Calculated properties

Ge on Al's site next to a vacancy of Al in wurtzite AlN in P63mc (charge 0, spin 1, about C1 symmetry, nucleus: Al with 4 N at 1.87 to 1.90 Å, 3.17 Å from the atom with the most spin) was studied in PBEsol on HSE06 geometries, where its ²⁷Al quadrupolar coupling constant equals 3.99 MHz and its Voronoi atomic spin population ρ equals 0.002 electrons.
Within PBEsol on HSE06 geometries, the Ge_Al–Ca_Al complex in α-Al2O3 (charge -1, spin 1/2, about C3 symmetry, nucleus: Al with 6 O at 1.84 to 1.99 Å, 3.51 Å from the atom with the most spin, mean of 3 alike) (remark: this charge is never the stable one) is found to have a ²⁷Al quadrupolar coupling constant of 2.82 MHz and a Voronoi atomic spin population ρ of 0.003 electrons.